DFT results

crystal, case, functional, remark, result
LaF3(0001), "ligand transfer F* + BF2Cl → Cl* + BF3, which hands Cl to a top La atom (originally bonded to 9 F), 1.33 nm² cell", HSE06-D3(BJ)//r2SCAN+rVV10, r2SCAN+rVV10 missed its lab check on barriers; a higher saddle may lie on the way; a lower path may exist; a more strongly bound state lies off this path, "highest overall barrier between any state and a later state, with the desorption step counted 0.45 eV"
α-AlF3(01-12) with one extra AlF3 formula unit, "ligand transfer F* + CCl4 → Cl* + CFCl3, which hands Cl to the added Al atom (originally bonded to 5 F), 1.92 nm^2 surface supercell", RPBE//r2SCAN+rVV10, r2SCAN+rVV10 missed its lab check on barriers; a higher saddle may lie on the way; includes a rearrangement after desorption; the barrier may be largely the molecule's release from another site; the products lie above the transition state, "highest overall barrier between any state and a later state, with the desorption step counted 1.23 eV"
outward diffusion of N at the Al-terminated γ-TiAl(110) surface, "indices of the four-atom cell, the most weakly bound atom of an adsorbed layer of 4.4 N atoms/nm² (3 per cell), with the others left on the surface, from its most stable site up to 2.15 Å deep to that on the surface", rev-vdW-DF2, not checked against measurements; the shallow and deep sites lie at nearly one depth, overall barrier height excluding zero-point energy 1.78 eV; ΔZPE‡ -0.03 eV; frequency factor at 300 °C 8.7e+12 s⁻¹
inward diffusion of B at the Mo/Si-terminated tetragonal MoSi2(110) surface, "1.9 B atoms/nm², from its most stable site up to 2.15 Å deep to that 2.15 to 4.3 Å deep", r2SCAN+rVV10 on rescaled rev-vdW-DF2 geometries, "not checked against measurements; metastable, as a structure with a displaced host atom lies lower; the saddle leads to a state with a displaced host atom", overall barrier height excluding zero-point energy 2.08 eV
"hydroxylated α-cristobalite SiO2(101) (single silanols, 4.9 OH/nm²)", "reaction O-SiH3* + OH → O-SiH2* + H2O (hydrogen abstraction by a radical; following O-H* + SiH3(NiPr2) → O-SiH3* + HNiPr2; the grafted Si is bonded to one O of the surface), slab area 1.63 nm² per cell", HSE06-D3(BJ)//r2SCAN+rVV10 with a ωB97M-V cluster correction, not checked against measurements; no saddle was found, "overall barrier height including desorption, max(Ej − Ei) over all states i and later states j 0.59 eV"
InF3 (01-12), "ligand transfer F* + CCl4 → Cl* + CFCl3, which hands Cl to a top In atom (originally bonded to 6 F), 1.17 nm^2 surface supercell", rev-vdW-DF2//r2SCAN+rVV10, r2SCAN+rVV10 missed its lab check on barriers; includes a rearrangement after desorption; the saddle may be that of another motion, "highest overall barrier between any state and a later state, with the desorption step counted 0.97 eV"
hydroxylated α-Al2O3(0001) with 15.3 bridging OH per nm², "reaction O-H* + O-Ga(OH)2* → (O)2Ga(OH)* + H2O (condensation; following O-H* + GaMe3 → O-GaMe2* + CH4 and then O-GaMe2* + H2O → O-GaMe(OH)* + CH4 and then O-GaMe(OH)* + H2O → O-Ga(OH)2* + CH4; the grafted Ga is bonded to one O and one OH of the surface), slab area 1.37 nm² per cell", rev-vdW-DF2//r2SCAN+rVV10, "not checked against measurements; the path ends above the lowest product, and the step's own rise may be far lower", "overall barrier height including desorption, max(Ej − Ei) over all states i and later states j 1.12 eV"
penetration of atomic fluorine into the aluminum-terminated (100) surface of NiAl, "initial state: most stable surface site, final state: most stable subsurface site down to 2.15 Å, moving atom: the most weakly adsorbed of 3 F per cell (4.5 nm⁻²), others remain adsorbed", BEEF-vdW on rescaled rev-vdW-DF2 geometries, "not checked against measurements; metastable, as a structure with another adatom moved lies lower; the saddle leads to a state with another adatom moved", overall barrier height excluding zero-point energy 4.56 eV
hydroxylated (110) face of rutile SnO2 with 4.7 terminal OH and 4.7 bridging OH per nm², "reaction O-Ga(NMe2)2* + H2O → O-Ga(NMe2)(OH)* + HNMe2 (co-reactant's ligand exchange; following O-H* + Ga(NMe2)3 → O-Ga(NMe2)2* + HNMe2; the grafted Ga is bonded to one O and one OH of the surface), periodic surface cell, 1.29 nm²", HSE06-D3(BJ)//r2SCAN+rVV10, "r2SCAN+rVV10 missed its lab check on barriers; a barrierless path may exist; sensitive to the slab's thickness; the path ends above the lowest product, and the step's own rise may be far lower; the reference surface relaxed to a lower form; the starting surface has a lower form; the surface rearranged as it relaxed", "energetic span δE, max(Ej − Ei) with state j after state i, desorption included 1.95 eV"
inward migration of hydrogen at the stepped (10-15) surface of ruthenium, "initial state: most stable surface site, final state: most stable subsurface site down to 2.15 Å, moving atom: the most weakly adsorbed of 10 H per cell (9.9 nm⁻²), others remain adsorbed", rev-vdW-DF2, not checked against measurements, overall barrier height excluding zero-point energy 1.14 eV; ΔZPE‡ 0.05 eV; frequency factor at 300 °C 8.2e+12 s⁻¹
inward diffusion of P at the Si/Ti-terminated TiSi(210) surface, "axes b < c < a, 1.0 P atoms/nm², from its most stable site on the surface to that up to 2.15 Å deep", RPBE on rescaled rev-vdW-DF2 geometries, not checked against measurements; a lower route may have been missed; the saddle leads to a state with a displaced host atom, overall barrier height excluding zero-point energy 2.90 eV
out-diffusion of nitrogen at the (100) face of rhodium, "adsorbate density 5.2 N nm⁻² (3/cell), subsurface-to-surface path of the weakest-bound atom between its lowest-energy sites, initial depth up to 2.15 Å, remaining adsorbates on the surface", rev-vdW-DF2, not checked against measurements, overall barrier height excluding zero-point energy 0.13 eV; ΔZPE‡ -0.03 eV; frequency factor at 300 °C 8.6e+12 s⁻¹